Crystal	System	Functional	Remark	Result
substrate-free HfO2 film 5 cation layers thick, cut parallel to the (111) plane of the monoclinic P21/c crystal	1-by-2 cell, both faces clean	one-shot HSE06 on r2SCAN+rVV10 orbitals and geometries	not checked against measurements	surface formation energy (mean of both faces) 1.35 J m-2; energy difference E − E_m (m: bulk monoclinic P21/c phase) 409.5 meV per cation
a free-standing (001) film of 6 cation layers cut from polar orthorhombic (Pca21) ZrO2	polar axis c, with 1 × (O replaced by N on the positive face and O replaced by F on the negative face) per 27 Å² cell	PBEsol on r2SCAN+rVV10 geometries	not checked against measurements	surface formation energy (mean of both faces, relative to the crystal and free HF and NH3 and H2O at 0 K) 2.00 J m-2; energy relative to the bulk monoclinic (P21/c) phase and free HF and NH3 and H2O at 0 K 608.0 meV per cation; E_rel of the parent crystal (reference: bulk monoclinic P21/c) 52.3 meV per cation; vacuum level of the positively polarized surface relative to the negatively polarized surface 0.41 eV
a free-standing (001) film of 12 cation layers cut from tetragonal (P42/nmc) Hf0.5Zr0.5O2	indexed on a 3.6 × 3.6 × 5.2 Å cell, Hf and Zr in alternate planes, bare	r2SCAN+rVV10	not checked against measurements	surface formation energy (mean of both faces) 1.70 J m-2; energy difference E − E_m (m: bulk monoclinic P21/c phase) 321.8 meV per cation; E_rel of the parent crystal (reference: bulk monoclinic P21/c) 94.5 meV per cation; absolute difference in E_vac between the top and bottom surfaces 0.00 eV